{"formula": "WNbS₂Se₂", "sg": "R3m, rhombohedral", "xc": "rev-vdW-DF2", "DOS within ~0.2 eV of E_F [states/eV per atom]": 0.479}
{"formula": "Rb₂TeCl₂Br₄", "sg": "I4/m, tetragonal", "xc": "HSE06", "computed smallest direct gap [eV]": 3.113}
{"formula": "MgZr₂Sn", "sg": "P4/mmm, tetragonal", "xc": "PBEsol", "bulk modulus K [GPa]": 94}
{"formula": "AgAlGeSe2S2", "sg": "C2", "xc": "PBEsol", "polycrystalline transverse sound velocity [km/s]": 2.149, "Debye temperature from elastic constants [K]": 251.1}
{"formula": "Co2AlSi", "sg": "Fm-3m", "xc": "HSE06", "computed E_gap [eV]": 0.0}
{"formula": "Cs₂P₂S₅O", "sg": "Imm2, orthorhombic", "xc": "PBEsol", "shear modulus (VRH average) [GPa]": 5.04, "modulus of elasticity (Hill average) [GPa]": 12.78, "highest Γ-point phonon frequency of the simulation cell [1/cm]": 751.3, "ΔE_mix vs. Immm CsPS₃ and Immm CsPO₃ [meV per atom]": -2.896, "Poisson's ratio (Voigt–Reuss–Hill average)": 0.268, "longitudinal sound speed in the polycrystalline material [km/s]": 2.367}
{"formula": "ScPt₃Al₂", "sg": "P4/mmm, tetragonal", "xc": "rSCAN", "DOS within ~0.2 eV of E_F [states/eV per atom]": 0.391}
{"formula": "BaSrPdAg", "sg": "Amm2", "xc": "HSE06", "mean atomic volume [Å³ per atom]": 32}
{"formula": "Cs₂KLuCl₆", "sg": "Fm3̄m, cubic", "xc": "PBEsol", "computed smallest direct gap [eV]": 5.168}
{"formula": "Ba₂HfPdO₆", "sg": "Fm3̄m, cubic", "xc": "r2SCAN", "Poisson's ratio (Voigt–Reuss–Hill average)": 0.246, "longitudinal sound speed in the polycrystalline material [km/s]": 6.200, "polycrystalline transverse sound velocity [km/s]": 3.600, "Debye temperature from elastic constants [K]": 498.5}
{"formula": "FeRh3Al2", "sg": "P4/mmm", "case": "-3% uniaxial strain along [100]", "xc": "SevenNet-l3i5 (machine-learned potential)", "strain energy per atom [meV per atom]": 3.155, "uniaxial stress (tension positive) [GPa]": -2.675}
{"formula": "ordered SrAuAs₀.₇₅P₀.₂₅", "sg": "Imm2, orthorhombic", "case": "-0.5% (001) biaxial strain", "xc": "r2SCAN", "frequency of the lowest Γ-point optical mode (negative values denote imaginary frequencies) [1/cm]": 26.11}
{"formula": "ordered CaSn₀.₅Ge₀.₅Se₂", "sg": "P2/m, monoclinic", "xc": "TPSS", "harmonic mean of the directional hole effective masses [m_e]": 0.355}
{"formula": "BaMgBiF", "sg": "P4/nmm, tetragonal", "xc": "AM05", "mean atomic volume [Å³ per atom]": 26}
{"formula": "HfWMo₂S₈", "sg": "C2, monoclinic", "xc": "HSE06", "computed E_gap [eV]": 0.2}
{"formula": "WTaMoRu", "sg": "P4mm, tetragonal", "xc": "PBEsol", "product of resistivity and electron mean free path, averaged over directions [10⁻¹⁶ Ω m²]": 12.28, "in-plane ρλ product [10⁻¹⁶ Ω m²]": 11.64, "out-of-plane (c-axis) ρλ product [10⁻¹⁶ Ω m²]": 13.80, "Poisson's ratio (Voigt–Reuss–Hill average)": 0.315, "longitudinal sound speed in the polycrystalline material [km/s]": 5.426, "polycrystalline transverse sound velocity [km/s]": 2.821}
{"formula": "CuNiCo₄", "sg": "F4̄3m, cubic", "case": "in the TiNiCo₄ lattice", "xc": "r2SCAN", "remark": "without LO-TO splitting", "highest optical phonon frequency at Γ [1/cm]": 429}
{"formula": "ordered Ge₀.₂₅Si₀.₇₅", "sg": "Cm, monoclinic", "xc": "HSE06", "mean atomic volume [Å³ per atom]": 21}
{"formula": "Nb₃SeTe₈", "sg": "C2/m, monoclinic", "xc": "rVV10", "frequency of the lowest Γ-point optical mode (negative values denote imaginary frequencies) [1/cm]": -31.29}
{"formula": "Si₅CGe₄", "sg": "R3m, rhombohedral", "case": "uniaxially strained by -1% along [0001]", "xc": "r2SCAN", "average Poisson strain [%]": 0.178}
{"formula": "Mg₆Tl₂N", "sg": "Fm3̄m, cubic", "xc": "HSE06", "frequency of the lowest Γ-point optical mode (negative values denote imaginary frequencies) [1/cm]": 64.25}
{"formula": "LiHg₂TlSe₂O₂", "sg": "C2, monoclinic", "xc": "r2SCAN", "ρ [g/cm³]": 8.020, "mean nearest-neighbour distance [Å]": 2.209, "unit cell dimension a [Å]": 12.03, "cell parameter along the b axis [Å]": 5.599, "lattice parameter c [Å]": 5.423, "angle β between the conventional lattice vectors a and c [degrees]": 114.5}
{"formula": "PbVO₂H", "sg": "P4/mmm, tetragonal", "xc": "r2SCAN+SOC", "remark": "not the ground state", "computed E_gap [eV]": 0.0}
{"formula": "Ta2Ge", "sg": "I4/mmm", "case": "on the lattice of Ta2Sn", "xc": "r2SCAN", "frequency of the lowest Γ-point optical mode (negative values denote imaginary frequencies) [1/cm]": 130.1}
{"formula": "MgHgZnSe3", "sg": "P3m1", "xc": "MACE-MPA-0 (machine-learned potential)", "ΔH_f [eV/atom]": -0.7}
{"formula": "WV2C2", "sg": "R-3m", "xc": "vdW-DF3-opt1", "mean atomic volume [Å³ per atom]": 11}
{"formula": "PbGe5", "sg": "Imm2", "xc": "OFR2", "computed E_gap [eV]": 0.0}
{"formula": "Li₃Pb", "sg": "Fm3̄m, cubic", "case": "under an applied pressure of 3 GPa", "xc": "PBEsol", "remark": "without LO-TO splitting", "highest optical phonon frequency at Γ [1/cm]": 379}
{"formula": "Y₂NBi", "sg": "P4/nmm, tetragonal", "case": "+2% (110) biaxial strain", "xc": "r2SCAN+SOC", "DOS within ~0.2 eV of E_F [states/eV per atom]": 0.066, "strain energy per atom [meV per atom]": 10.13, "mean biaxial stress (tension positive) [GPa]": 3.305}
{"formula": "MgBeZnTe₃", "sg": "P3m1, trigonal", "xc": "PBEsol", "remark": "without LO-TO splitting", "highest optical phonon frequency at Γ [1/cm]": 459}
{"formula": "ScNiBi", "sg": "F4̄3m, cubic", "case": "in the YNiBi lattice", "xc": "PBEsol", "magnetization M [Bohr magnetons per atom]": 0.0}
{"formula": "ScYSe₃", "sg": "P2₁/m, monoclinic", "case": "in the ScBiSe₃ lattice", "xc": "r2SCAN", "frequency of the lowest Γ-point optical mode (negative values denote imaginary frequencies) [1/cm]": 46.47}